wilkmanite (Ni3Se4) (C2/m) by r²SCAN => ΔHf -0.3 eV per atom
hexagonal K3LiTe (P-6m2) by r²SCAN => calculated electronic band gap 0.0 eV
monoclinic Cs2HgCd4SnSe8 (C2/c), temperature: 300, mass of: Hg, mass: 112.4 by Boltzmann equation in r2SCAN+rVV10, with Hg's mass set to 112.4 => off-diagonal share of the phonon thermal conductivity at room temperature from r2SCAN Boltzmann transport with one atomic species assigned a different mass 61.24 %, 4-phonon to total scattering rate ratio τ_4ph⁻¹/τ_tot⁻¹ for heat-carrying modes with one element's mass rescaled (phonon BTE, r2SCAN, 300 K) 30.9 %, Λ50 at room temperature (phonon BTE, r2SCAN, mass of one element changed) 2.6 nm, lattice thermal conductivity along the a axis at room temperature from the Boltzmann transport equation in r2SCAN with the atomic mass of one element changed 0.29 W m-1 K-1, b-axis lattice thermal conductivity at room temperature (BTE, r2SCAN) with the atomic mass of one element changed 0.30 W m-1 K-1, lattice thermal conductivity along the c axis at room temperature (BTE, r2SCAN, one element's mass modified) 0.23 W m-1 K-1
trigonal CaBi2O6 (P-31m) by AMSET without the carriers' screening of phonons (r2SCAN's bands fitted to HSE06's, with spin-orbit coupling) => POP share of the total electron scattering rate at 900 K (pure crystal) 98 %, best-to-worst-axis S²σ ratio at 900 K from AMSET, at the electron concentration that maximizes the best-axis S²σ 1.5, peak n-type thermoelectric power factor S²σ at 900 K along the most favorable axis, from AMSET 2.7 μW/(cm K²), electron conductivity σn at 900 K (10¹⁹ electrons/cm³, AMSET) 14 S/cm, AMSET carrier mobility at an n-type doping level of 10¹⁹ cm⁻³ and T = 900 K 9 cm² V⁻¹ s⁻¹
tetragonal ZrTaSiBO8 (I-4m2) by r2SCAN, quasi-harmonic to first order => αV/3 at room temperature (r2SCAN) 3.3 ppm/K, r2SCAN average linear TEC in the range 300–1000 K 4.7 ppm/K, mode-averaged Grüneisen parameter at room temperature calculated with the r²SCAN functional 0.93, isochoric temperature derivative of pressure at room temperature from r2SCAN 2.50 MPa/K
orthorhombic Al2N3H3 (Cmc21) by an optimally tuned hybrid (PBE-based) => calculated optimally tuned hybrid-functional separation between the lowest direct gap and the fundamental gap 0.00 eV, tuned short-range Fock exchange fraction α 30.1 %, spread of the WF selected for tuning 3.90 Å²
hexagonal CdZn3Se4 (P63mc), carriers: electrons by a model fitted to full electron-phonon transport (PBEsol, on bands fitted to HSE06's) => peak directionally averaged thermoelectric power factor for electrons, predicted by a model fit to full matrix elements 5.7 μW/(cm K²)
LiMg6Ga2AlTe9 (Cm), gap: HSE06, wavelength: 589, thickness: 500 by an independent-particle absorption spectrum with spin-orbit coupling (r2SCAN, with HSE06's shift) => calculated SOC-included offset of the absorption edge above Eg 0.25 eV, refractive index at 589 nm including spin-orbit coupling 2.59, birefringence at 589 nm with SOC 0.123
Al3Zr7N11 (P31m) by r²SCAN => magnetic moment 0.0 μB/atom
tetragonal CaLaMg2Au3Te2 (P4/nmm) by r²SCAN => modulus of elasticity in shear 19 GPa, E 52 GPa
tetragonal Ti4MoCN4 (I4/mmm) by GGA-PBEsol => ΔHf -1.5 eV per atom
Rh4Zn2Ga3 (I4/mmm), spin-orbit: if heavy by r²SCAN => line resistivity at 8 nm linewidth and 300 K (square cross-section, r2SCAN with any spin-orbit coupling correction) 37.8 uOhm cm